DFT results

Crystal, Symmetry, Case, expt., Theory, Remark, Result
Sn2S2SeTe, P3m1, "neutral Sn-on-Te antisite, under -0.75% of biaxial strain in the (0001) plane (on the ordered crystal's own axes), 24-atom cell, from the pure elements", -, optB88-vdW, doubtful: it includes the strain energy of another functional's geometry, formation energy -0.44 eV
Sc3GaAl2N6, "P1, No. 1", "Hg on the Al site (site 1 of 2), sublattice concentration 1/4", -, PBEsol, -, energy of substitution 6.10 eV
AlBAs2, "I212121, No. 24", "neutral As-site vacancy (site 3 of 3), calculated in a cell of 32 atoms", -, PBEsol, -, net spin magnetic moment per cell 0.998 Bohr magnetons; largest on-site spin moment 0.135 Bohr magnetons
rock-salt AgCl, Fm-3m, "(001) surface, 16.3 Å film", -, SevenNet-l3i5 (machine-learned potential), -, surface energy γ 0.11 J/m²
Cd2STe, "P3m1, No. 156", "neutral S-site vacancy, biaxially strained by -0.75% in the (0001) plane (ordered-cell indices), supercell of 36 atoms", -, r²SCAN0, -, calculated largest energy gap near the Fermi level 2.319 eV; calculated ε(lowest unoccupied) − ε(highest occupied) 2.319 eV
rock-salt TiN, "Fm-3m, No. 225", -, -, PET-OMat-S (machine-learned potential), -, highest zone-center phonon frequency of the computed cell 529.9 cm-1
3C-SiC(110) slab, "F-43m, No. 216", "slab thickness 15.5 Å, H-passivated", "bulk SiC (3C, F-43m): band gap 2.3 eV (indirect)", HSE06@PBE, -, calculated electronic band gap 2.62 eV
Bi3SbSe2Te4, "Pm, No. 6", "isolated sheet, 2 monolayers", -, LDA, doubtful, CBM depth below vacuum 4.78 eV
BiIn2SbTe6, "Cm, No. 8", -, -, PBE+D3(BJ), -, lattice parameter a 19.85 Å; cell length b 4.319 Å; unit cell dimension c 7.399 Å; ρ 7.003 g/cm^3; mean nearest-neighbour (NN) spacing 2.983 Å; cell angle beta (conventional cell) 97.54 degrees
InGa2AlO6, R3, "Mg substituting for Al, 1 in 4", -, MACE-MPA-0 (machine-learned potential), -, energy of substitution 1.82 eV
Ba2CoMnO5, P4/mmm, -, -, WC, -, magnetic moment per atom 0.66 μB per atom
thortveitite (Sc2Si2O7), "C2/m, No. 12", "(110) facet, 15.2 Å thick layer", -, HSE06, -, calculated minimum direct band gap 6.201 eV
SbNbS4, "P-6m2, No. 187", -, -, r²SCAN+rVV10, -, electronic density of states near the Fermi level (within about 0.4 eV) 0.524 states/eV per atom
RuNbO4, "Cmmm, No. 65", -, -, MACE-MPA-0 (machine-learned potential), -, average volume per atom 11.7 Å^3/atom
Ge3SSeTe(010) slab, "Cm, No. 8", 8.0 Å thick layer, -, HSE06@PBE, -, ionization potential 5.18 eV
ilmenite-type ZnGeO3, R-3, "Si substituting for Ge, 1 in 8", -, PBEsol, doubtful, energy of substitution -2.70 eV